Calculated properties

Q: What does r2SCAN+SOC give for CrMoRu₆ (No. 187)?
A: The electronic DOS in a window of about ±0.2 eV centered on the Fermi energy is 1.043 states/eV per atom.

Task: estimate the DFT-HSE06 result for hafnium sesquioxide (No. 12) (+1.5% strain applied along the [010] axis).
Answer: electronic DOS in a window of about ±0.2 eV centered on the Fermi energy 0.282 states/eV per atom

Q: What does DFT-r2SCAN give for CsHgBr₃ (No. 221)?
A: The electronic DOS in a window of about ±0.2 eV centered on the Fermi energy is 0.154 states/eV per atom.

Task: estimate the DFT-PBEsol result for Ag2CuGeSe4 (I-4) (on the lattice of Ag2CuSnSe4).
Answer: electronic DOS in a window of about ±0.2 eV centered on the Fermi energy 0.670 states/eV per atom

Q: What does DFT (LDA) give for CaOsN₃ (No. 63)?
A: The electronic DOS in a window of about ±0.2 eV centered on the Fermi energy is 0.435 states/eV per atom.

Task: estimate the DFT-r2SCAN result for TiFe₃Cd₂ (No. 123) (lattice parameters set to TiFe₃Al₂ values) (remark: doubtful).
Answer: electronic DOS in a window of about ±0.2 eV centered on the Fermi energy 0.591 states/eV per atom, spin polarization near the Fermi level -31.28 % and maximum atom-resolved spin moment 2.629 μ_B

Task: estimate the DFT-r2SCAN result for Co7Ag (Fmm2) (+3% biaxial strain in the (001) plane).
Answer: electronic DOS in a window of about ±0.2 eV centered on the Fermi energy 0.743 states/eV per atom, spin polarization near the Fermi level -65.59 % and maximum atom-resolved spin moment 1.906 μ_B

Task: estimate the AM05 result for CoSn₄ (No. 125) (remark: doubtful).
Answer: electronic DOS in a window of about ±0.2 eV centered on the Fermi energy 0.404 states/eV per atom

Task: estimate the TM result for Ta₄VMn₅ (No. 123) (under biaxial strain of +1% in the (001) plane).
Answer: electronic DOS in a window of about ±0.2 eV centered on the Fermi energy 0.285 states/eV per atom

Task: estimate the r2SCAN+rVV10 result for Ti5Al2C2N (R-3m).
Answer: electronic DOS in a window of about ±0.2 eV centered on the Fermi energy 0.392 states/eV per atom

Q: What does vdW-DF3-opt1 give for Sc₂Ti₃N₄ (No. 164) (lattice parameters set to Sc₂Zr₃N₄ values) (remark: doubtful)?
A: The electronic DOS in a window of about ±0.2 eV centered on the Fermi energy is 0.549 states/eV per atom.

Task: estimate the BEEF-vdW result for TiMo₂TaSi₄ (No. 25).
Answer: electronic DOS in a window of about ±0.2 eV centered on the Fermi energy 0.437 states/eV per atom

Q: What does DFT-r2SCAN give for BaIrIn₂ (No. 63) (under 2 GPa pressure)?
A: The electronic DOS in a window of about ±0.2 eV centered on the Fermi energy is 0.439 states/eV per atom.

Q: What does r2SCAN+rVV10 give for Sr2ZrPt3Sb4 (P-4m2) (+2.4% biaxial strain in the (001) plane, other dimensions held)?
A: The electronic DOS in a window of about ±0.2 eV centered on the Fermi energy is 0.426 states/eV per atom.

Task: estimate the WC result for Bi₂S₂Te (No. 139).
Answer: electronic DOS in a window of about ±0.2 eV centered on the Fermi energy 0.393 states/eV per atom

Q: What does DFT-r2SCAN give for InBiS₂ (No. 166) (under biaxial strain of +1.6% in the (0001) plane)?
A: The electronic DOS in a window of about ±0.2 eV centered on the Fermi energy is 0.140 states/eV per atom, the elastic strain energy is 4.664 meV/atom and the average in-plane stress (tensile positive) is 1.811 GPa.

Task: estimate the DFT-PBEsol result for Sn5SiC4 (Cm) (at 4 GPa).
Answer: electronic DOS in a window of about ±0.2 eV centered on the Fermi energy 0.330 states/eV per atom

Q: What does DFT (LDA) give for RhSn₂ (No. 225)?
A: The electronic DOS in a window of about ±0.2 eV centered on the Fermi energy is 0.403 states/eV per atom and the average Fermi velocity is 8.174 10⁵ m/s.

Task: estimate the DFT (LDA) result for rock-salt yttrium antimonide (lattice parameters set to USb values).
Answer: electronic DOS in a window of about ±0.2 eV centered on the Fermi energy 0.148 states/eV per atom

Q: What does PBEsol+SOC give for Hf₃FeRh₂ (No. 123)?
A: The electronic DOS in a window of about ±0.2 eV centered on the Fermi energy is 0.743 states/eV per atom, the maximum atom-resolved spin moment is 0.523 μ_B and the largest orbital moment magnitude on any atom is 0.017 μ_B.

Task: estimate the DFT-PBEsol result for Fe₂B₃ (No. 63).
Answer: electronic DOS in a window of about ±0.2 eV centered on the Fermi energy 0.666 states/eV per atom, spin polarization near the Fermi level -48.46 %, isotropic shear modulus μ (Hill approximation) 129.7 GPa, Hill Young's modulus E_H 338.2 GPa, maximum atom-resolved spin moment 1.117 μ_B and isotropic Poisson ratio (VRH) 0.304

Q: What does rSCAN give for Zr5Cu2Al (I4/mmm)?
A: The electronic DOS in a window of about ±0.2 eV centered on the Fermi energy is 0.765 states/eV per atom.

Q: What does DFT-r2SCAN give for ScTaBi (No. 139)?
A: The electronic DOS in a window of about ±0.2 eV centered on the Fermi energy is 0.632 states/eV per atom.

Q: What does DFT-PBEsol give for Sc₂Zr₃Co₂ (No. 12) (under 4.5 GPa pressure)?
A: The electronic DOS in a window of about ±0.2 eV centered on the Fermi energy is 1.083 states/eV per atom.